Calculated properties

With B3LYP-D4/C-PCM with 12 explicit outer waters, we obtain for [Pt(NH2OH)(H2O)3]²⁺(aq) (square planar, singlet, ligand bound by 1 amine N, protonated at O on N; ligand, in any protonation state: hydroxylamine) a mean bond length from Pt to the ligand's amine N of 2.018 Å, a mean bond length from Pt to water of 2.058 Å, a number of hydrogen bonds donated to the outer waters of 8 and a number of hydrogen bonds accepted from the outer waters of 3.